Computed values

r2SCAN+rVV10 predicts that rock-salt HfC (space group Fm-3m) has an atomic volume of 12.4 A^3/atom. r2SCAN+D4 predicts that WTe$_{2}$O$_{7}$ (space group Pmn2$_{1}$) has a total (electronic + ionic) dielectric constant of 16.9. DFT-r2SCAN gives the (110) surface of chalcopyrite MgSiP2 (space group I-42d) an ionization energy of 5.65 eV. DFT-r2SCAN predicts that the (061) surface plane of SrAuAl$_{4}$ (space group Cmcm) (remark: perhaps lowered by a distortion) has a specific surface energy of 0.86 J/m2. r2SCAN, for the best-conducting or the mean polarisation gives MgTiTaN3 (space group C2/m) (remark: above a zero of ε1 at 2.48 eV that is too damped to count) a lowest plasmon energy for the most conductive or the average polarisation of 15.63 eV. DFT-r2SCAN gives the (100) surface of Bi12GeO20 (space group I-4) (remark: perhaps lowered by a distortion) a specific surface energy of 0.46 J/m2. Meep, on PBEsol gives HfCuSi (space group Pnma) (gap: HSE06) a two-pitch best-focus delta of the mask of 7.2 nm and a contrast of the reticle's dense line/space pattern of 93.9 %. DFT-r2SCAN gives Ba$_{4}$YBi$_{2}$TaO$_{12}$ (space group P2/m) (gap: HSE06, wavelength: 589, thickness: 500) a calculated Kane energy at the minimum direct band gap of 0.63 eV. DFT-r2SCAN gives NaZnBr$_{3}$ (space group R$\bar{3}$) a phonon frequency ω of the strongest Raman-active mode with ω > 50 cm⁻¹ of 164 cm⁻¹, a Raman scattering efficiency of the strongest peak above 50 cm⁻¹ of 70.9 10⁻⁹ per cm and steradian, a differential Raman cross-section per unit volume summed over all non-LO lines above 50 cm⁻¹ of 196.7 10⁻⁹ per cm and steradian, an area of the dominant Raman line normalised to that of the whole spectrum of 36 % and an ω$_{max}$(Γ) without LO-TO splitting of 180 cm⁻¹. DFT-r2SCAN predicts that Sc3Se3S (space group I4132) (wavelength: 1000, thickness: 10) has a CIELAB a* of -9, a b* color value (+ yellow, − blue) of -1, a C* (CIE L*C*h) of 9, a total solar absorptance of a smooth, flat surface of 69 %, a daylight transmittance at a film thickness of 10 nm of 58 % and a spectral width of the hyperbolic region of 0.00 eV. DFT-r2SCAN predicts that the (100) surface plane of L10 NiCu has an E$_{vac}$ − E$_{F}$ of 4.50 eV. DFT (LDA) gives ScPt$_{3}$B (space group Cmm2) a spin-fluctuation repulsion parameter μₛ of 0.02.